Calculated properties

Crystal	System	Theory	Remark	Result
Si(100)-(2×1):Br with one Br per dimer Si atom	one impact of a neutral 25 eV Kr atom, incident along the surface normal, on a trajectory passing 0.93 Å from the Br atom 2.1 Å above the top and 0.70 Å from the Si atom at the top, substrate at 0 K	r²SCAN molecular dynamics	one trajectory, not a mean	kinetic energy of the atoms that stay (at the run's end, after 680 fs) 6.11 eV; gain in potential energy (at the run's end, after 680 fs) 8.30 eV; energy carried off by the damping that stands for the surrounding solid (at the run's end, after 680 fs) 8.95 eV
β-Si3N4(0001) with 6.0 F and 6.0 NH per nm²	one impact of a neutral 50 eV Ar atom, incident along the normal, on a line that passes 0.15 Å from H 0.7 Å above the top and 0.52 Å from N 0.2 Å below the top, slab at 0 K	r²SCAN molecular dynamics	one trajectory, not a mean	kinetic energy of the atoms that stay (at the run's end, after 349 fs) 6.23 eV; gain in potential energy (at the run's end, after 349 fs) 11.37 eV; energy carried off by the damping that stands for the surrounding solid (at the run's end, after 349 fs) 23.12 eV